| Crystal | Symmetry | Case | Functional | Calculated E_gap [eV] | observed |
|---|---|---|---|---|---|
| rhombohedral AsSe₃Tl₃ | R3m, #160 | structure relaxed with r2SCAN+rVV10 | G0W0 from HSE06 | 1.43 | band gap = 1.3 eV |
| chalcopyrite GeP₂Zn | - | - | r²SCAN+D4 | 1.41 | band gap = 2.2 eV |
| Mn3O4 | I41/amd | - | r²SCANh | 2.25 | - |
| YAG (Y3Al5O12) | Ia-3d | - | B3LYP | 6.61 | band gap = 6.5 eV (garnet, 298 K) |